Calculated properties

rhombohedral Bi8Se5Cl in R-3m, no. 166, dopants far apart
functional: GAM
remark: doubtful: it includes the strain energy of another functional's geometry
pairwise interaction energy ΔE_int (positive = repulsive): 0.313 eV

rhombohedral titanium niobium molybdenum carbide Ti2NbMoC4(11-20) surface in R-3m, no. 166, 4.6 Å slab
functional: PET-OMAD-S (machine-learned potential)
specific surface energy: 3.51 J/m²

monoclinic Li2CoGeS4 in Pc, no. 7, neutral S_i defect, simulation box of 32 atoms
functional: HISS
calculated maximum bandgap in the neighbourhood of the Fermi energy: 3.117 eV
calculated gap between the highest occupied and lowest unoccupied levels: 3.117 eV
total spin magnetic moment of the cell: 10 Bohr magnetons
maximum atom-resolved spin moment: 2.592 Bohr magnetons

monoclinic Pb4SSe3 in C2/m, no. 12
functional: PBEsol
calculated Eg (direct): 0.180 eV